{"compound": "NaGeP", "space_group": "P3m1", "method": "r²SCAN-L", "CBM effective mass [m_e]": 0.28}
{"compound": "Sc3As2", "space_group": "R-3m, rhombohedral", "method": "PBEsol", "lowest q = 0 optical phonon frequency ν_opt (minus sign if imaginary) [cm⁻¹]": 100.4}
{"compound": "CaCu2O3", "space_group": "Pmmn, orthorhombic", "method": "PBEsol+DMFT", "maximum dynamically screened moment of a d shell in the paramagnetic state [μ_B]": 0.820, "highest instantaneous on-site magnetic moment of the d electrons [μ_B]": 0.929}
{"compound": "CdCu2GeTeSe3", "space_group": "Cm, monoclinic", "method": "HSE06", "CBM effective mass [m_e]": 0.09}